First-principles data

Hf₅Ti₂N₃ [R3̄m] / PET-OMat-S (machine-learned potential) (remark: without LO-TO splitting) / highest zone-center phonon frequency: 495 cm-1